compound & case & theory & remark & result \\
\hline
PtSSe/GaS van der Waals bilayer in AbbA BaC stacking, upper PtSSe layer with Se facing GaS, S facing vacuum and Pt in between & sites lettered from the bottom, anions in capitals, strained to a common lattice & HSE06 on r2SCAN+rVV10 geometries & not checked against measurements & computed band gap 2.26 eV \\
SiHCl₃(ads) → SiHCl₂(ads) + Cl(ads) on iPr-amd-precovered (1.3 nm⁻²) Ni/Si-terminated NiSi(111) & 1.54 nm² cell, iPr-amd: N,N'-diisopropylacetamidinate & optB88-vdW//rev-vdW-DF2 & the same calculation in rev-vdW-DF2 missed its lab check on clean surfaces' barriers; a lower path, on which other bonds change too, may exist; the clean surface was searched harder than the layer; the clean surface's cell may differ in width & change in apparent activation energy relative to the clean surface, both measured from the gas phase 0.30 eV \\
distorted, bare (100) slab of cubic TaN & C atom (bonded to H and 2 C, and to Ta of the surface; C-C 1.47 to 1.57 Å, C-surface Ta 2.28 Å) of intact adsorbed MgCp2, coverage 0.65 per nm² & r2SCAN+rVV10 & the thin slab distorts; the surface is metastable, as it has a lower form; partly dissociated, with a bond stretched by over 18% & length of the C–H bond 1.10 Å; height h above the top non-H atom of the adsorbate-free slab 1.5 Å \\
N vacancy with added Cl near the interface of SiO₂ on the polar faces of GaN & 1.3 Å into the GaN from interface 1, the Ga face, (0001), of GaN against SiO2 & HISS & one site in one model; shallow levels aren't counted & stable defect charge at EF − EV = 0, with EV that of GaN 2 e; stable charge state at the CBM of GaN 0.00 e \\